DFT results

AlFe3Mg2 [R-3m]; HSE06; magnetic moment: 1.28 μB per atom
CoIrTi4 [P4/mmm], under +2.4% shear between [100] and [001]; vdW-DF (remark: doubtful); magnetic moment: 0.03 μB per atom